We ran MACE-MPA-0 (machine-learned potential) on Si$_{4}$Se$_{5}$S [C2/m, no. 12] (remark: doubtful: it relaxed to a cell whose proportions differ from the given one's by over 8%) and found that its formation energy is -0.15 eV/atom.